Calculated properties

rev-vdW-DF2//r2SCAN+rVV10 gives MoCl5 adsorbed on a full inhibitor layer of (dimethylamino)trimethylsilane (bound by SiMe3(NMe2) → SiC5H14N* + ½ H2; 1.9 per nm²), less one molecule per cell, on bare Ru(0001) (1.57 nm² cell) (remark: not checked against measurements) an adsorption energy for molecular (undissociated) adsorption, negative if favourable of -5.38 eV.